Simulation summary

Within HSE06, Al on Hf's site next to a vacancy of O in HfO2 (space group Pca21) (in its lowest form at each charge) (remark: the supercell may bias an open shell's anisotropy; not checked against measurements) is found to have a ΔEf (q = 0) at a hydrostatic volume change ΔV/V0 = -1.5% of -157 meV, a ΔEf (q = 0) at a hydrostatic volume change ΔV/V0 = +1.5% of 131 meV, a ΔE_form (-2% biaxial strain, (001) plane, q = 0) of -254 meV, a ΔE_form (+2% biaxial strain, (001) plane, q = 0) of 54 meV, a ΔEf (q = 0) at -1% strain under uniaxial stress along [100] of -15 meV and a ΔEf (q = 0) at +1% strain under uniaxial stress along [100] of -6 meV.

N on Si's site in diamond cubic Si (space group Fd-3m) (in its lowest form at each charge) was studied in HSE06, where its ΔEf (q = +1, EF = E_VBM) at a hydrostatic volume change ΔV/V0 = -1.5% equals -248 meV, its ΔEf (q = +1, EF = E_VBM) at a hydrostatic volume change ΔV/V0 = +1.5% equals 237 meV, its change in defect formation energy at -2% biaxial strain in the (001) plane, most favorable orientation, charge state +1, Fermi level at the VBM equals -336 meV, its change in defect formation energy at +2% biaxial strain in the (001) plane, most favorable orientation, charge state +1, Fermi level at the VBM equals 550 meV, its change in defect formation energy at -1% strain under uniaxial stress along [110] for charge state +1, most favorable orientation, Fermi level at the VBM equals -23 meV and its change in defect formation energy at +1% strain under uniaxial stress along [110] for charge state +1, most favorable orientation, Fermi level at the VBM equals 132 meV.

The C_Si-F_C complex in 4H-SiC (space group #186) (most stable geometry for each charge state) was studied in HSE06 (remark: not checked against measurements), where its ΔEf (q = +2, EF = E_VBM) at a hydrostatic volume change ΔV/V0 = -1.5% equals -84 meV, its ΔEf (q = +2, EF = E_VBM) at a hydrostatic volume change ΔV/V0 = +1.5% equals 77 meV, its change in defect formation energy at -2% biaxial strain in the (001) plane for charge state +2, with the Fermi level at the VBM equals -4 meV, its change in defect formation energy at +2% biaxial strain in the (001) plane for charge state +2, with the Fermi level at the VBM equals 258 meV, its change in defect formation energy at -1% strain under uniaxial stress along [100] for charge state +2, most favorable orientation, Fermi level at the VBM equals -1 meV and its change in defect formation energy at +1% strain under uniaxial stress along [100] for charge state +2, most favorable orientation, Fermi level at the VBM equals 36 meV.